{"compound": "MnNi3Ga2", "space_group": "P-3m1", "system": "(0001) biaxial strain, ε∥ = +1.5%, ε⊥ = 0", "method": "HSEsol", "calculated VBM–CBM gap [eV]": 0.00}
{"compound": "SnC", "space_group": "P3m1", "system": "+2.4% biaxial strain in the (0001) plane", "method": "MACE-MPA-0 (machine-learned potential)", "energy relative to the unstrained structure [meV/atom]": 12.96, "⟨σ∥⟩ (tension positive) [GPa]": 4.910}